First-principles data

[r2SCAN+rVV10] Fm3̄m La(100)/I4̄2d CuGaSe₂(101) junction (remark: this method failed a lab check: work of separation): work of separation per unit area = 2.13 J/m^2